Calculated properties

(01-11) Mg3Nb6O11 surface (space group No. 164), terminated by a half layer of Mg, with Nb beneath, from the bulk band edges | r²SCAN | ionisation energy: 2.8 eV